Simulation summary

At the ωB97M-V/C-PCM//B3LYP-D4 level, the hydrolytic cleavage by H₃O⁺(aq) of the Si–O bond in SiF₃-OSi(NH₂)₃ (a molecular model of SiO_xN_y) (3 additional explicit water molecules, 1 M etchant, associative mechanism) (remark: this method missed its lab check) shows a Gibbs energy of the reactant complex relative to the separated reactants (25 °C) of -8.5 kJ/mol, a Gibbs energy of the first intermediate relative to the separated reactants (adduct, 25 °C) of -12.4 kJ/mol, a Gibbs energy of the second intermediate relative to the separated reactants (adduct, 25 °C) of -21.2 kJ/mol, a Gibbs energy of the third transition state relative to the separated reactants (H transfer, 25 °C) of 6.0 kJ/mol, a Gibbs energy of the third intermediate relative to the separated reactants (adduct, 25 °C) of 3.2 kJ/mol and a Gibbs energy of the fourth transition state relative to the separated reactants (Si-O breaks, 25 °C) of 3.6 kJ/mol. According to LC-ωPBE-D3(BJ)/SMD//B3LYP-D4, the cleavage of the Si–H bond in the silicon cluster model Si(SiH₃)F₂–H by HF in aqueous solution (3 additional explicit water molecules, 1 M etchant, associative mechanism) (remark: this method missed its lab check) has a Gibbs energy of the reactant complex relative to the separated reactants (25 °C) of 22.1 kJ/mol, a Gibbs energy of the first transition state relative to the separated reactants (Si-F forms and H transfer, 25 °C) of 24.0 kJ/mol, a Gibbs energy of the intermediate relative to the separated reactants (adduct, 25 °C) of 14.1 kJ/mol, a Gibbs energy of the second transition state relative to the separated reactants (Si-H breaks and H transfer, 25 °C) of 56.3 kJ/mol and a Gibbs energy of the product complex relative to the separated reactants (25 °C) of -70.6 kJ/mol. According to r²SCAN-D4/SMD//B3LYP-D4, neutral Ge–Si bond hydrolysis in GeHF₂–SiH₃ (SiGe cluster model) in water (model with 3 extra explicit waters, reacting associatively in pure water) (remark: this method missed its lab check) has a Gibbs energy of the reactant complex relative to the separated reactants (25 °C) of 13.7 kJ/mol, a Gibbs energy of the first transition state relative to the separated reactants (Ge-O forms and H transfer, 25 °C) of 59.3 kJ/mol, a Gibbs energy of the intermediate relative to the separated reactants (adduct, 25 °C) of 22.1 kJ/mol, a Gibbs energy of the second transition state relative to the separated reactants (Ge-Si breaks and H transfer, 25 °C) of 150.5 kJ/mol and a Gibbs energy of the product complex relative to the separated reactants (25 °C) of -7.7 kJ/mol. At the r²SCAN-D4/SMD//B3LYP-D4 level, Si–O bond scission by aqueous HF in the presence of H₃O⁺ for the SiH(OH)₂–OSiH₃ cluster model of hydrogen silsesquioxane (HSQ) (with 3 extra water molecules treated explicitly, 1 mol L⁻¹ preassembled etchant, via an associative pathway) (remark: this method missed its lab check) shows a Gibbs energy of the reactant complex relative to the separated reactants (25 °C) of 24.7 kJ/mol, a Gibbs energy of the first transition state relative to the separated reactants (Si-F forms and H transfer, 25 °C) of 56.3 kJ/mol, a Gibbs energy of the first intermediate relative to the separated reactants (adduct, 25 °C) of 38.1 kJ/mol, a Gibbs energy of the second transition state relative to the separated reactants (H transfer, 25 °C) of 39.8 kJ/mol, a Gibbs energy of the second intermediate relative to the separated reactants (adduct, 25 °C) of 39.0 kJ/mol and a Gibbs energy of the product complex relative to the separated reactants (25 °C) of 11.4 kJ/mol. According to LC-ωPBE-D3(BJ)/SMD//B3LYP-D4, Ga–Sb bond cleavage in Ga(OH)₂(H₂O)-SbH₂ (a cluster model of GaSb) by HCl in aqueous solution (with 3 extra waters treated explicitly, 1 mol L⁻¹ preassembled etchant, metal first coordinates the incoming group) (remark: this method missed its lab check; includes the metal's uptake of water; the metal may hold too few waters) has a Gibbs energy of the reactant complex relative to the separated reactants (25 °C) of -28.0 kJ/mol, a Gibbs energy of the first transition state relative to the separated reactants (Ga-Cl forms, 25 °C) of -9.7 kJ/mol, a Gibbs energy of the first intermediate relative to the separated reactants (with the bond whole and a new group other than water on the metal, 25 °C) of -52.8 kJ/mol, a Gibbs energy of the second transition state relative to the separated reactants (2 H transfers, 25 °C) of 32.7 kJ/mol, a Gibbs energy of the second intermediate relative to the separated reactants (with the bond whole and a new group other than water on the metal, 25 °C) of -6.2 kJ/mol and a Gibbs energy of the third transition state relative to the separated reactants (Ga-O forms and Ga-Sb breaks, 25 °C) of 5.4 kJ/mol. According to ωB97M-V/C-PCM//B3LYP-D4, the wet-etch reaction in which liquid water breaks the Si-Si bond of silicon modeled as a SiF₃-Si(SiH₃)₃ cluster (model with 3 extra explicit waters, reacting associatively in pure water) (remark: this method missed its lab check) has a Gibbs energy of the reactant complex relative to the separated reactants (25 °C) of 24.5 kJ/mol, a Gibbs energy of the first transition state relative to the separated reactants (Si-O forms and H transfer, 25 °C) of 54.1 kJ/mol, a Gibbs energy of the first intermediate relative to the separated reactants (adduct, 25 °C) of 24.1 kJ/mol, a Gibbs energy of the second transition state relative to the separated reactants (Si-Si breaks, 25 °C) of 90.4 kJ/mol, a Gibbs energy of the second intermediate relative to the separated reactants (with the bond broken and a new group on the center, 25 °C) of 68.5 kJ/mol and a Gibbs energy of the third transition state relative to the separated reactants (3 H transfers, 25 °C) of 75.2 kJ/mol. At the ωB97M-V/SMD//B3LYP-D4 level, aqueous-phase Si–N bond breaking by HF in silicon nitride modeled by the Si(OH)₃-NH₂ cluster (3 additional explicit water molecules, 1 M etchant, associative mechanism) (remark: this method missed its lab check) shows a Gibbs energy of the reactant complex relative to the separated reactants (25 °C) of 2.8 kJ/mol, a Gibbs energy of the first transition state relative to the separated reactants (Si-F forms, 25 °C) of 8.9 kJ/mol, a Gibbs energy of the intermediate relative to the separated reactants (adduct, 25 °C) of -45.7 kJ/mol, a Gibbs energy of the second transition state relative to the separated reactants (Si-N breaks, 25 °C) of -29.2 kJ/mol and a Gibbs energy of the product complex relative to the separated reactants (25 °C) of -47.9 kJ/mol. At the ωB97M-V/SMD//B3LYP-D4 level, the aqueous cleavage of the Si-Cl bond of Si(OSiH3)3-Cl (a cluster model of SiO2 with leftover Cl) by HF (3 further explicit waters, etchant at 1 mol/L, direct path with no adduct) (remark: this method missed its lab check) shows a Gibbs energy of the reactant complex relative to the separated reactants (25 °C) of 37.9 kJ/mol, a Gibbs energy of the transition state relative to the separated reactants (Si-F forms, Si-Cl breaks and H transfer, 25 °C) of 50.9 kJ/mol and a Gibbs energy of the product complex relative to the separated reactants (25 °C) of -21.2 kJ/mol. At the PBE0-D3(BJ)/SMD//B3LYP-D4 level, the aqueous cleavage of the Sn-O bond of Sn(OH)3-OIn(OH)2(H2O) (a cluster model of an oxide of In, Ga, Zn or Sn, such as IGZO or ITO) by oxalic acid (1 M etchant, 3 more waters treated explicitly, bond from the metal to the incoming group forms first) (remark: this method missed its lab check; includes the metal's uptake of water; the metal may hold too few waters; forms with a further bridge, which can be much lower, were left out) shows a Gibbs energy of the reactant complex relative to the separated reactants (25 °C) of -26.0 kJ/mol, a Gibbs energy of the intermediate relative to the separated reactants (with the bond whole and a new group other than water on the metal, 25 °C) of -64.6 kJ/mol, a Gibbs energy of the second transition state relative to the separated reactants (Sn-O breaks, 25 °C) of -2.0 kJ/mol and a Gibbs energy of the product complex relative to the separated reactants (25 °C) of -19.3 kJ/mol. At the LC-ωPBE-D3(BJ)/SMD//B3LYP-D4 level, the aqueous cleavage of the Si-Si bond of SiH(OH)-SiH2 in the ring SiH(OH)(SiH2)4 (a cluster model of amorphous silicon) by HF2⁻ (3 additional explicit water molecules, 1 M etchant, associative mechanism) (remark: this method missed its lab check) shows a Gibbs energy of the reactant complex relative to the separated reactants (25 °C) of 24.3 kJ/mol, a Gibbs energy of the first transition state relative to the separated reactants (Si-F forms, 25 °C) of 53.3 kJ/mol, a Gibbs energy of the first intermediate relative to the separated reactants (adduct, 25 °C) of 33.4 kJ/mol, a Gibbs energy of the second transition state relative to the separated reactants (Si-Si breaks, 25 °C) of 71.2 kJ/mol, a Gibbs energy of the second intermediate relative to the separated reactants (with the bond broken and a new group on the center, 25 °C) of 55.2 kJ/mol and a Gibbs energy of the third transition state relative to the separated reactants (2 H transfers, 25 °C) of 59.1 kJ/mol. At the LC-ωPBE-D3(BJ)/SMD//B3LYP-D4 level, the aqueous cleavage of the Si-O bond of Si(OH)3-OSO2OH (a cluster model of SiO2 in sulfuric acid) by water (helped by H3PO4) (3 additional explicit water molecules, 1 M etchant, associative mechanism) (remark: this method missed its lab check) shows a Gibbs energy of the reactant complex relative to the separated reactants (25 °C) of -32.1 kJ/mol, a Gibbs energy of the first transition state relative to the separated reactants (Si-O forms, 25 °C) of 10.8 kJ/mol, a Gibbs energy of the intermediate relative to the separated reactants (adduct, 25 °C) of -9.9 kJ/mol, a Gibbs energy of the second transition state relative to the separated reactants (Si-O breaks and H transfer, 25 °C) of -8.6 kJ/mol and a Gibbs energy of the product complex relative to the separated reactants (25 °C) of -37.4 kJ/mol. According to LC-ωPBE-D3(BJ)/SMD//B3LYP-D4, neutral Ge–O bond hydrolysis in Ge(OH)₃–OGeH₃ (GeO₂ cluster model) in water (model with 3 extra explicit waters, reacting associatively in pure water) (remark: this method missed its lab check) has a Gibbs energy of the reactant complex relative to the separated reactants (25 °C) of 17.8 kJ/mol, a Gibbs energy of the first intermediate relative to the separated reactants (adduct, 25 °C) of 38.3 kJ/mol, a Gibbs energy of the second intermediate relative to the separated reactants (adduct, 25 °C) of 67.6 kJ/mol, a Gibbs energy of the third intermediate relative to the separated reactants (adduct, 25 °C) of 40.3 kJ/mol, a Gibbs energy of the fourth transition state relative to the separated reactants (Ge-O breaks, 25 °C) of 42.6 kJ/mol and a Gibbs energy of the product complex relative to the separated reactants (25 °C) of 21.6 kJ/mol.